Calculations on the rhombohedral Ga7InAg8O16 (01-12) surface (space group No. 166) with r²SCAN yield a specific surface energy of 0.78 J/m².